Simulation summary

DFT (PBEsol) predicts that orthorhombic GaIr4Mn3 (space group Pmmm) ((001)-plane biaxial strain: -0.8%) (remark: doubtful) has a distance from gallium to the furthest atom in its first coordination sphere of 2.770 angstrom and an out-of-plane strain normal to (001) of 0.713 %.
HSE06 hybrid DFT predicts that orthorhombic AlZn4Ca2Si3 (space group C222) (remark: doubtful) has a DOS near E_F (about ±0.2 eV) of 0.176 states/eV per atom.